formula, space group, functional, remark, ΔE_mix vs. C2/c VPdAu and C2/c VPdAg [meV atom⁻¹]
monoclinic V4Pd4Ag3Au, C2, WC, doubtful: it includes the strain energy of another functional's geometry, -3.424
monoclinic V2Pd2AgAu, C2, PET-OMat-S (machine-learned potential), -, -3.294